{"formula": "amorphous InGaZnO₄ with a low mass density of 5.24 g cm⁻³", "case": "Ga atom (bonded to 4 O; 3.70 Å from the defect) at interstitial H (charge +1; as a hydroxyl; nearest metals Zn at 2.6 Å, In at 2.6 Å, In at 2.7 Å, Zn at 2.9 Å and Zn at 3.1 Å)", "xc": "HSE06 on r2SCAN geometries", "remark": "such values missed their lab check; a learned potential made the glass", "⁷¹Ga NMR quadrupolar coupling parameter C_Q [MHz]": 20.0}